DFT results

Calculations on ordered Mg0.8Zn0.2Y (101) (P4/mmm, tetragonal) (10.8 Å thick layer) with HSE06 yield a calculated energy band gap of 0.00 eV. Calculations on PtAg3 (P-6m2, hexagonal) with BLYP yield a formation energy from the elements of -0.03 eV atom⁻¹. With SevenNet-0 (machine-learned potential), we obtain for Hf5Mn4Fe (P4/mmm) a lowest optical phonon frequency at Γ (imaginary shown as negative) of 16.49 1/cm. With r2SCAN, we obtain for Sc6Sb5Se (010) (C2/m, monoclinic) (6.1 Å thick layer) a density of states within about 0.2 eV of the Fermi energy of 0.561 states/eV per atom.